DFT results

We ran ωB97M-V/SMD//B3LYP-D4 on the first intermediate in the aqueous cleavage of the Sn-N bond of SnF3-NHSn(OH)3 (a cluster model of the oxidised surface of a nitride of Sn) by H2O2 (keeping its O-O bond) (3 further explicit waters, etchant at 1 mol/L, a path on which the metal first binds the new group; at this point: with the bond whole and a new group other than water on the metal) and found that its Wiberg index of the scissile Sn–N bond to the leaving group is 0.50, its charge of the central Sn in Knizia's intrinsic atomic orbital scheme is 2.05 e and its partial charge on the leaving nitrogen from intrinsic atomic orbital analysis is -0.95 e.